According to DEVSIM, from AMSET on HSE06's bands, monoclinic hexaindium heptasulfide (In₆S₇) (P2₁/m) (remark: with a gap too narrow to bar tunnelling) has an on-current of the p-type transistor of 610 μA/μm.